First-principles data

We ran GGA-PBE on a freestanding sheet of W2Se3Te and found that its directionally averaged hole effective mass (harmonic mean) is 0.459 m₀.
When Cu2ZnSnS3Se in No. 5 is calculated with r²SCAN, the directionally averaged hole effective mass (harmonic mean) is 0.248 m₀ and the E − E(P1 order, 50% unlike pairs) is 0.856 meV atom⁻¹.
When AlBN2 in No. 26 (+3% uniaxial strain along [100]) is calculated with GGA-PBEsol (remark: doubtful), the directionally averaged hole effective mass (harmonic mean) is 1.117 m₀.
When Zn4Ta2O9 in No. 165 (-0.5% biaxial strain in the (0001) plane) is calculated with DFT-LDA, the directionally averaged hole effective mass (harmonic mean) is 1.457 m₀, the elastic strain energy is 0.623 meV atom⁻¹ and the average in-plane stress (σxx + σyy)/2 (tensile > 0) is -1.815 GPa.
When a sheet of In3GaSe3S (-0.75% biaxial strain in its plane) is calculated with DFT-LDA (remark: doubtful), the directionally averaged hole effective mass (harmonic mean) is 8.789 m₀.
We ran PBEsol+D3 on BaSrIn2O5 in No. 9 (+0.5% uniaxial strain along [100]) (remark: doubtful) and found that its directionally averaged hole effective mass (harmonic mean) is 0.776 m₀.
We ran DFT-LDA on Al3B5N8 in Pmm2 (remark: doubtful) and found that its directionally averaged hole effective mass (harmonic mean) is 1.235 m₀.
When RbLaAu4O8 in No. 82 is calculated with WC (remark: doubtful), the directionally averaged hole effective mass (harmonic mean) is 3.201 m₀.